Simulation summary

* Mg$_2$SeTe(11$\bar{2}$0) slab (P3m1, #156), film 8.8 angstroms in thickness: PBEsol valence band maximum below the vacuum level 6.00 eV
* Ga2GeSe (I-42d), (110) surface, 6.1 Å film: r2SCAN valence band maximum below the vacuum level 5.00 eV
* rhodium(III) oxide(II), (010) slab, film 10.3 angstroms in thickness: HSE06 valence band maximum below the vacuum level 5.94 eV
* germanium nitride, (0001) thin film, approximately 8 Å thick, with Sb on the outermost N sites: LDA valence band maximum below the vacuum level 5.35 eV
* zirconium(IV) nitride(11$\bar{2}$0) slab (R$\bar{3}$m, #166), film 8.5 angstroms in thickness: r2SCAN valence band maximum below the vacuum level 3.38 eV
* NbRbCl$_6$(11$\bar{2}$0) slab (R$\bar{3}$, #148), film 4.7 angstroms in thickness: PBEsol valence band maximum below the vacuum level 7.42 eV
* TeSe$_2$ (C2, #5), ultrathin sheet, 1 layer thick: HSE06+D3 valence band maximum below the vacuum level 5.99 eV
* TaS$_2$H (R3m, #160), ultrathin sheet, 4L: HSE06+D3 (remark: doubtful) valence band maximum below the vacuum level 6.76 eV